DFT results

According to rev-vdW-DF2//r2SCAN+rVV10, the reaction Mo(NMe2)4 → Mo(NMe2)3* + NMe2* (Mo(NMe2)4 = tetrakis(dimethylamido)molybdenum) at a full inhibitor layer of acetylacetone (enol) (bound by Hacac → C5H7O2* + ½ H2; 2.7 per nm²), less one molecule per cell, on W(110) (clean surface) (1.48 nm² of surface per supercell) (remark: not checked against measurements; from a constrained structure, not a true saddle; the top may be a constrained point on the way into the layer) has a transition-state energy relative to the separated reactants of 0.56 eV and a TS energy on the inhibited surface relative to that on the uninhibited surface, each at its best site of 4.80 eV.